Calculated properties

When ordered AgIn₀.₅Ga₀.₅Te₂ (I-4, no. 82) is calculated with HSE06, the cell volume per atom is 32.5 Å3/atom.
When BaCuSn₃ (I4mm, no. 107) is calculated with r2SCAN, the net magnetic moment μ is 0.00 μB/atom.
We ran r2SCANh on In₈Ga₁₆Al₇SbO₄₈ (C2, no. 5) and found that its cell volume per atom is 11.2 Å3/atom.
We ran r2SCAN+rVV10 on Cu₂SnSeS₂ (Cc, no. 9) and found that its cell volume per atom is 20.7 Å3/atom.
When Fe₆Ga (R-3m, no. 166) is calculated with r2SCAN, the net magnetic moment μ is 2.17 μB/atom.
We ran r2SCAN on the eta-Nb₃Fe₃N(111) surface (Fd-3m, no. 227) and found that its surface energy γ is 2.39 J/m^2.
When Sr₄Ti₃Nb₂O₁₅ (R-3m, no. 166) is calculated with r2SCAN, under hydrostatic pressure, the bulk modulus K under hydrostatic loading is 194 GPa.
We ran r2SCAN on Nb₉Mn₂Ge₈ (Pnma, no. 62) and found that its shear elastic modulus is 88 GPa and its modulus of elasticity is 223 GPa.